GFN1-xTB (tight binding) predicts that monoclinic GeSi2N4 (Cc) has an electron effective mass of 0.70 m_0.